DFT results

compound	space group	system	method	remark	result
Ag3BO3	R-3c	temperature: 300	Boltzmann equation in r²SCAN	-	mean width of the phonons, as a share of their frequency, in r2SCAN at 300 K 9.1 %
YMg5Al9C10	#8	-	r²SCANh	-	electronic permittivity 7.59; lowest optical vibration at Γ 133 cm⁻¹; highest vibration at Γ, with the longitudinal shift 821 cm⁻¹
half-Heusler ScNiSb(100)	-	without spin polarization	DFT (r2SCAN)	may be polar	surface energy 1.58 J/m2
ordered InSb0.75As0.25	#215	-	r²SCAN+rVV10	-	shear modulus 23 GPa; Young's modulus 60 GPa
Zr3AlN	#63	-	DFT (r2SCAN)	-	mean ε2 of the transitions between bands from 800 to 2500 nm 21.3; mean absorption of a small sphere in water from 700 to 1350 nm 6.1 μm² per μm³; mean absorption of a small sphere in water from 400 to 700 nm 15.8 μm² per μm³
La3BiThO4Te	#6	-	hybrid DFT (HSE06)	-	calculated least direct gap 0.95 eV; density 7.89 g/cm³
BaSeF	#12	-	r²SCANh	-	net moment 0.00 μB/atom
SrCaCr(PO4)2	#2	-	r²SCAN+U	without scattering by spins	lattice thermal conductivity along a at 300 K by the Boltzmann equation in r2SCAN+U 1.99 W/(m K); lattice thermal conductivity along b at 300 K by the Boltzmann equation in r2SCAN+U 1.96 W/(m K); lattice thermal conductivity along c at 300 K by the Boltzmann equation in r2SCAN+U 2.04 W/(m K); lattice thermal conductivity in its best direction at 300 K by the Boltzmann equation in r2SCAN+U 2.45 W/(m K); mean lattice thermal conductivity with one isotope of each element at 300 K by the Boltzmann equation in r2SCAN+U 2.03 W/(m K)